Calculated properties

When Ag<sub>2</sub>TiCrS<sub>4</sub> (space group #10) (lattice parameters set to Na<sub>2</sub>TiCrS<sub>4</sub> values) is calculated with optB86b-vdW, the average DOS within approximately ±0.2 eV of the Fermi level is 0.531 states/eV per atom, the degree of spin polarisation around E<sub>F</sub> is 88.71 % and the maximum local spin moment is 3.165 μ_B.

When Ti<sub>2</sub>Pt<sub>2</sub>Ni<sub>2</sub>InAl (space group #115) (at a pressure of 9 GPa) is calculated with optB88-vdW, the average DOS within approximately ±0.2 eV of the Fermi level is 0.812 states/eV per atom.